Crystal & Space group & Functional & Computed band gap E$_g$ [eV] \\
\hline
AgTl2TaO4 & Cm & TPSSh & 3.15 \\